| Crystal | Space group | System | Functional | Remark | Volume [Å³ per atom] |
|---|---|---|---|---|---|
| BeZn3Te4 | Cm | - | DFT-PBE | - | 27.7 |
| PbSiCSn | P3m1 | - | rev-vdW-DF2 | - | 20.6 |
| SnGe3S2Se2 | Pm | ε_biax = +1.6% in the (001) plane | optB88-vdW | - | 25.4 |
| Mn2Fe3Ni5 | P2/m | +1.5% biaxial strain in the (001) plane | MEAM (force field) | doubtful: it relaxed to a cell whose proportions differ from the given one's by over 8% | 11.8 |